Calculated properties

With SOGGA, we obtain for a neutral O self-interstitial in lithium manganese(III) oxide in Fddd, No. 70 (32 atoms per supercell) a total magnetization of the cell of 0.001 μ_B and a maximum spin magnetic moment on a single atom of 3.442 μ_B.
Calculations on O on the N site (site 1 of 2) in Ba₂CN₂BrI in Cm, No. 8 (site fraction 1/8) with r2SCAN (remark: doubtful: the moment doesn't fit the electron count, so bands are partly filled on this k-mesh) yield a total magnetization of the cell of 0.776 μ_B and a maximum spin magnetic moment on a single atom of 0.026 μ_B.
Calculations on Co on the Cu site (site 2 of 3) in AgCu₇ in Fmmm, No. 69 (site fraction 1/28) with PBEsol (remark: doubtful) yield a total magnetization of the cell of 0.712 μ_B.
With r2SCAN, we obtain for Mn on the Ir site in IrAlF₆ in R3̄, No. 148 (site fraction 1/4) a total magnetization of the cell of 4 μ_B and a maximum spin magnetic moment on a single atom of 3.852 μ_B.
Calculations on a neutral O-site vacancy (next to 1 Nb) in La₂NbO₅ in I4/m, No. 87 (32 atoms per supercell) with r2SCAN (remark: doubtful) yield a total magnetization of the cell of 0.500 μ_B and a maximum spin magnetic moment on a single atom of 0.122 μ_B.
With BLYP, we obtain for a neutral In self-interstitial in ordered In₀.₁₂₅Ga₀.₃₇₅Al₀.₅N in P1, No. 1 (32 atoms per supercell) a total magnetization of the cell of 0.922 μ_B and a maximum spin magnetic moment on a single atom of 0.151 μ_B.
Calculations on Rh on the Cu site in chalcopyrite copper indium sulfide (site fraction 1/8) with optB88-vdW (remark: doubtful: the moment doesn't fit the electron count, so bands are partly filled on this k-mesh) yield a total magnetization of the cell of 1.111 μ_B and a maximum spin magnetic moment on a single atom of 0.684 μ_B.
Calculations on Gd on the Pb site in rock-salt lead telluride in Fm3̄m, No. 225 (site fraction 1/16) with r2SCAN (remark: doubtful) yield a total magnetization of the cell of 7 μ_B and a maximum spin magnetic moment on a single atom of 6.757 μ_B.
Calculations on Ge substituting for Ga in Ga2SSe2 in I41md (1 in 12) with r²SCAN+rVV10 (remark: doubtful) yield a total magnetization of the cell of 0.333 μ_B and a maximum spin magnetic moment on a single atom of 0.055 μ_B.
Calculations on Ni on the Mg site in magnesium cyanamide in R3̄m, No. 166 (site fraction 1/16) with r²SCAN+rVV10 yield a total magnetization of the cell of 2 μ_B and a maximum spin magnetic moment on a single atom of 1.600 μ_B.
With HSE06, we obtain for a neutral Rb self-interstitial in RbCl₂ in I4/mmm, No. 139 (30 atoms per supercell) a total magnetization of the cell of 1 μ_B.
Calculations on In on the Mg site in Ca₃MgO₄ in Cmmm, No. 65 (site fraction 1/4) with PBEsol (remark: doubtful) yield a total magnetization of the cell of 0.112 μ_B and a maximum spin magnetic moment on a single atom of 0.028 μ_B.
With r2SCAN, we obtain for a neutral Na-site vacancy (site 2 of 2) in Na₂CdPbO₄ in P2/m, No. 10 (32 atoms per supercell) a total magnetization of the cell of 1 μ_B and a maximum spin magnetic moment on a single atom of 0.128 μ_B.
With r2SCAN, we obtain for N substituting for O in CmO2 in Fm-3m (1 in 16) a total magnetization of the cell of 47 μ_B and a maximum spin magnetic moment on a single atom of 5.973 μ_B.
Calculations on Si on the B site in LiSrBO₃ in P2₁/c, No. 14 (site fraction 1/4) with MGGAC yield a total magnetization of the cell of 1 μ_B and a maximum spin magnetic moment on a single atom of 0.183 μ_B.
With vdW-DF, we obtain for a neutral Ti self-interstitial in ordered Hf₀.₅Ti₀.₅O₂ in Pnc2, No. 30 (24 atoms per supercell) (remark: doubtful: the moment doesn't fit the electron count, so bands are partly filled on this k-mesh) a total magnetization of the cell of 0.608 μ_B and a maximum spin magnetic moment on a single atom of 0.423 μ_B.